{"formula": "antiperovskite Sc3AlC", "sg": "Pm-3m", "xc": "revPBE", "lowest optical phonon at the zone centre (negative if imaginary) [cm⁻¹]": 188.5}
{"formula": "InAlSb₂", "sg": "P-4m2, no. 115", "xc": "CHGNet 0.3.0 (machine-learned potential)", "lowest optical phonon at the zone centre (negative if imaginary) [cm⁻¹]": 21.61}
{"formula": "YNdO₃", "sg": "P3m1, no. 156", "xc": "PBE", "density [g/cm³]": 6.416, "mean distance to the nearest neighbour [Å]": 2.323, "lattice constant a [Å]": 3.738, "lattice constant c [Å]": 6.012, "mean distance from the Y site to its 7 nearest neighbours [Å]": 2.410}
{"formula": "RuNi₂Cu₂", "sg": "C2/m, no. 12", "xc": "PBEsol", "shortest distance from Ni to its first shell of neighbours [Å]": 2.497, "longest distance from Ni to its first shell of neighbours [Å]": 2.617}
{"formula": "ZrHfCN", "sg": "R3m, no. 160", "xc": "PBE", "formation energy [eV/atom]": -1.4}
{"formula": "Mo₂CoNiP₂", "sg": "P-62m, no. 189", "xc": "SevenNet-0 (machine-learned potential)", "lowest optical phonon at the zone centre (negative if imaginary) [cm⁻¹]": -68.48}
{"formula": "FeRh₂Pd", "sg": "P4mm, no. 99", "xc": "LDA (VWN)", "magnetic moment [μB/atom]": 0.7}
{"formula": "Co₄Ag", "sg": "C2, no. 5", "xc": "PBEsol", "shortest distance from Co to its first shell of neighbours [Å]": 2.348, "longest distance from Co to its first shell of neighbours [Å]": 2.961}